{"compound": "Zr2S3Se", "system": "nanosheet", "method": "r2SCAN", "ionization energy [eV]": 7.0}
{"compound": "WMoS2Se2", "system": "nanosheet", "method": "HSE06@PBE", "ionization energy [eV]": 5.6}
{"compound": "BiSbSTe2", "system": "nanosheet, +1.5% equibiaxial in-plane strain", "method": "PBEsol", "remark": "doubtful", "ionization energy [eV]": 5.3}
{"compound": "Bi3SbTe6", "system": "nanosheet", "method": "HSE06@PBE", "ionization energy [eV]": 5.4}
{"compound": "Zr2P2ClBr", "system": "nanosheet, +1% equibiaxial in-plane strain", "method": "optB88-vdW", "remark": "doubtful", "ionization energy [eV]": 4.5}
{"compound": "SnSe2", "system": "nanosheet", "method": "LDA", "ionization energy [eV]": 6.2}
{"compound": "CdI2", "system": "nanosheet", "method": "HSE06", "ionization energy [eV]": 7.2}
{"compound": "BSb", "system": "nanosheet", "method": "HSE06@PBE", "ionization energy [eV]": 4.6}
{"compound": "BiSbSeTe2", "system": "nanosheet, +1% equibiaxial in-plane strain", "method": "SCAN", "ionization energy [eV]": 5.4}
{"compound": "InS", "system": "nanosheet, -0.75% in-plane uniaxial strain perpendicular to the shortest lattice vector", "method": "LDA", "ionization energy [eV]": 6.6}
{"compound": "GeBiInTe4", "system": "nanosheet, uniaxial Δa/a0 = +2.4% at fixed transverse dimensions, with a the shortest lattice vector", "method": "PBE", "remark": "doubtful", "ionization energy [eV]": 5.2}
{"compound": "PbSnO2", "system": "nanosheet", "method": "revPBE", "remark": "doubtful", "ionization energy [eV]": 5.4}
{"compound": "SnCdSSe", "system": "sheet, +0.8% biaxial strain in its plane", "method": "SCAN", "remark": "doubtful", "ionization energy [eV]": 4.4}
{"compound": "In6Se5S", "system": "nanosheet, -1% equibiaxial in-plane strain", "method": "PBE0@PBE", "remark": "doubtful", "ionization energy [eV]": 6.8}
{"compound": "AsSbSe2Te", "system": "nanosheet", "method": "PBE0@PBE", "remark": "doubtful", "ionization energy [eV]": 6.0}
{"compound": "Ge2MoCrTe6", "system": "nanosheet", "method": "PW91", "ionization energy [eV]": 5.1}
{"compound": "SnGeSeTe", "system": "nanosheet, +0.8% in-plane uniaxial strain perpendicular to the shortest lattice vector", "method": "HSE06@PBE", "remark": "doubtful: the step to a band edge, which was taken from another method's bands, may not hold here", "ionization energy [eV]": 3.9}
{"compound": "WTe2", "system": "nanosheet, +1.6% in-plane uniaxial strain perpendicular to the shortest lattice vector", "method": "HSE06@PBE", "ionization energy [eV]": 4.8}
{"compound": "Re3Te2Se2Br", "system": "nanosheet, +0.5% equibiaxial in-plane strain", "method": "HSE06@PBE", "ionization energy [eV]": 6.3}
{"compound": "Hf3Se5Te", "system": "nanosheet, +2.4% equibiaxial in-plane strain", "method": "PBE", "ionization energy [eV]": 5.3}
{"compound": "PbI2", "system": "sheet", "method": "rSCAN", "ionization energy [eV]": 6.6}
{"compound": "MoO2", "system": "nanosheet", "method": "PBE", "ionization energy [eV]": 6.6}
{"compound": "Sb8Se6Te5S", "system": "nanosheet, +2% equibiaxial in-plane strain", "method": "PBE", "remark": "doubtful", "ionization energy [eV]": 4.6}
{"compound": "PTeAsSe2", "system": "nanosheet, +3% in-plane uniaxial strain perpendicular to the shortest lattice vector", "method": "PW91", "remark": "doubtful: the k-points may have missed a band edge, or a crossing of bands", "ionization energy [eV]": 4.5}
{"compound": "SrBi2O4", "system": "nanosheet, +0.75% equibiaxial in-plane strain", "method": "HSE06@PBE", "ionization energy [eV]": 5.9}
{"compound": "VNbSe4", "system": "nanosheet", "method": "PBE", "remark": "doubtful", "ionization energy [eV]": 5.6}
{"compound": "As2Te3", "system": "nanosheet", "method": "PBE0@PBE", "ionization energy [eV]": 5.2}
{"compound": "GaSe", "system": "nanosheet", "method": "HSE06@PBE", "ionization energy [eV]": 5.9}
{"compound": "BiSbSe3", "system": "sheet", "method": "PBEsol", "ionization energy [eV]": 5.6}
{"compound": "Sb6STe8", "system": "nanosheet", "method": "HSE03", "ionization energy [eV]": 5.1}
{"compound": "Sn2Ge2P2IBr", "system": "nanosheet", "method": "HSE06", "remark": "doubtful", "ionization energy [eV]": 5.5}
{"compound": "TeMoO6", "system": "nanosheet", "method": "PBE", "remark": "doubtful", "ionization energy [eV]": 7.9}